H-passivated Si(111) (one H per top Si) after 5.2 per nm² of H-to-Cl exchange, one impact of a neutral 25 eV Ar atom, incident along the normal, on a line that passes 1.16 Å from Cl 2.0 Å above the top and 1.16 Å from Si 0.1 Å below the top, slab at 0 K, depths below the host's highest atom, negative above it; r2SCAN molecular dynamics (remark: one trajectory, not a mean); kinetic energy of the projectile (at 34.8 fs): 12.17 eV; kinetic energy of the projectile (at 43.3 fs): 11.12 eV; kinetic energy of the projectile (at 79.4 fs): 4.24 eV; kinetic energy of the projectile (at 141 fs): 1.18 eV; kinetic energy of the projectile (at 231.5 fs): 1.93 eV; kinetic energy of the projectile (at 293.9 fs): 2.03 eV